Calculated properties

Compound, Space group, Theory, Cell volume per atom [A^3/atom]
ZrSeS, "C2/m, #12", r²SCAN+rVV10, 30
CsRbF, P-3m1, vdW-DF3-opt2, 42